{"compound": "Li2PdPb", "space_group": "F-43m", "method": "GGA-PBE", "formation energy from the elements [eV/atom]": -0.43}
{"compound": "LiLuO2", "space_group": "C2/c", "method": "HSE", "calculated energy band gap [eV]": 5.90}